| crystal | space group | case | functional | remark | result |
|---|---|---|---|---|---|
| HCO on Si-precovered (15.3 nm⁻²) Ni-terminated δ-Ni$_2$Si(100), b<a<c | - | surface cell area 1.05 nm² | rev-vdW-DF2 | - | adsorbate net charge from Bader charge analysis -1.95 e; adsorption-induced work function change -0.01 eV; top harmonic vibrational frequency of the adsorbed species 2921 1/cm |
| α-cristobalite SiO2(101) with 4.9 single silanols per nm² | - | band of the O-H stretch of OH bonded to Hf and Si (one mode per cell) at the reacting site after the step O-Hf(NEtMe)(OH)2* + H2O → O-Hf(OH)3* + HNEtMe (earlier: Hf(NEtMe)4 binds at O-H and loses NEtMe as HNEtMe, then H2O replaces the grafted group's NEtMe with OH, releasing HNEtMe (twice)), 1.6 nm² cell | r2SCAN+rVV10 | the product may have lower forms | average length of the stretching bonds 0.969 Å; longitudinal interatomic force constant (Cartesian IFC) of the bond 46.3 eV/Å² |
| otherwise H-saturated Si(110) surface | - | band of the symmetric B-Cl stretch of Cl bonded to B (mixed with the Si-B stretch of B bonded to two Cl and Si; the higher in wavenumber of 2 such; one mode per cell) at the reacting site after the step BCl3(g) → BCl2* + Cl* (at two bonded surface atoms (bare Si and bare Si)), cell area 1.3 nm² | DFT-PBEsol | not checked against measurements; the product may have lower forms; rough, from few k-points | IR intensity per cell summed over both in-plane directions 50 km/mol |
| Mo(110) with no preadsorbed species | - | band of the rock of CH3 bonded to C (mixed with the C-C stretch of CH3 bonded to C; the 3rd highest in wavenumber of 3 such; 2 modes per cell) at the reacting site after the step AlMe2(OiPr) → AlMe(OiPr)* + Me*, cell area 1.1 nm² | DFT-PBEsol | such values missed their lab check in r2SCAN+rVV10; the product may have lower forms | harmonic band position averaged over modes with intensities as weights 875 1/cm |
| PdSi | Pnma | free-standing 0.61 nm thick (001) film, 8 atomic layers, both faces Si-terminated and cut 0.73 Å above the next Pd layer | PBEsol + non-self-consistent spin-orbit coupling on rescaled r2SCAN geometries | - | N(E$_F$) 0.433 states/(eV atom) |
| elementary step SiH$_3$Cl* → SiH$_3$* + Cl* on the Cl-precovered (9.9 per nm²) Si-terminated CoSi$_2$(111) surface | - | surface cell area 1.12 nm² | r2SCAN+rVV10//rev-vdW-DF2 | the same calculation in rev-vdW-DF2 missed its lab check on clean surfaces' barriers; the layer has a lower arrangement that the search missed; the saddle has no imaginary mode on a rigid slab; the layer rearranges into a higher form than its reference, and a lower one may exist; may include a further rebuilding of the surface; DFT didn't follow the whole path | transition-state level on the energy profile, with the gas-phase reactant as zero 3.05 eV |
| wurtzite AlN | - | Ta substituting for Al, total spin moment of 2 μB in the 0 charge state and 3 μB in the -1 charge state | DFT-r2SCAN | such values missed their lab check | Franck–Condon energy E$_{FC}$ in final charge state 0, from the ground-state geometry of initial charge state -1 1.15 eV; Huang–Rhys factor in charge state 0, starting from the geometry of charge state -1 45; accepting-mode phonon energy ħΩ for charge state 0, along the 0/-1 configuration coordinate 22 meV; Franck–Condon energy E$_{FC}$ in final charge state -1, from the ground-state geometry of initial charge state 0 0.85 eV; Huang–Rhys factor in charge state -1, starting from the geometry of charge state 0 35; accepting-mode phonon energy ħΩ for charge state -1, along the 0/-1 configuration coordinate 19 meV |
| adsorbed Sb monomer at a type-B step (triangular microfacet) on Ir(111) | - | - | transition-state theory on r2SCAN+rVV10 | this method missed its lab check on barriers; the program warned about an electronic state | interlayer mass-transport rate per path, hopping mechanism, downward, at 25 °C 82 s⁻¹; interlayer mass-transport rate per path, hopping mechanism, downward, at 100 °C 10000 s⁻¹; interlayer mass-transport rate per path, hopping mechanism, downward, at 250 °C 2.5e+06 s⁻¹; interlayer mass-transport rate per path, hopping mechanism, downward, at 400 °C 5.3e+07 s⁻¹ |
| a-InGaZnO (In:Ga:Zn = 2:1:1) | - | O atom (bonded to 2 In and 1 Ga; to 2 In and 2 Ga without the defect; 3.82 Å from the defect) at an O vacancy (charge +2; the missing O was bonded to 1 In, 2 Ga and 1 Zn; nearest metals Ga at 2.1 Å, Ga at 2.3 Å, In at 2.7 Å, Ga at 3.0 Å and Zn at 3.0 Å) | DFT-r2SCAN | such values missed their lab check; a learned potential made the glass; includes a lasting rearrangement of the glass | ¹⁷O QCC (C_Q) 2.90 MHz; quadrupolar asymmetry parameter η$_Q$ 0.83 |
| Hf(MeCp)2 adsorbed on Si-terminated HfSi(210) (axes b < c < a) | - | - | optB88-vdW//rev-vdW-DF2 | the same calculation in rev-vdW-DF2 missed its lab check | formation energy with Hf(s), CH$_4$(g) and H$_2$(g) as reference states 9.76 eV |
| bare InAs(110) slab | - | etch step HCl(g) → Cl (on 1 In) + H (on 1 As) (HCl splitting its H-Cl bond, starting over In and As), 1.57 nm² surface cell | HSE06-D3(BJ)//r2SCAN+rVV10 | not checked against measurements | adsorption energy E$_{ads}$ before reaction (negative = exothermic) -0.57 eV; E(product) − E(separated reactants) -1.05 eV; E$_{product}$,min − E$_{reactants}$ for the same dissociation, product bonding not necessarily as written -1.24 eV |
| α-quartz GeO$_2$ | P3$_1$21, no. 152 | F–Y defect pair ($\mathrm{F_{O}}$–$\mathrm{Y_{Ge}}$), charge -1, spin 1/2, about C1 symmetry, nucleus: Ge with 3 O at 1.77 to 1.79 Å, with the most spin | DFT-HSE06 | this charge is never the stable one; the isotropic part lacks core polarization | isotropic ⁷³Ge hyperfine constant -642 MHz; anisotropic ⁷³Ge hyperfine coupling constant b (A∥ = a + 2b) -17.7 MHz |